Computed values

## monoclinic HfO2 [P21/c, monoclinic], silicon replacing hafnium neighboring titanium replacing hafnium (Si_Hf–Ti_Hf), charge state 0
r2SCAN results
Hf Bader charge (one atom, 4.2 Å from the defect center): 2.65 e
O Bader charge (one atom, 4.3 Å from the defect center): -1.32 e
Hf Bader charge (one atom, 5.1 Å from the defect center): 2.65 e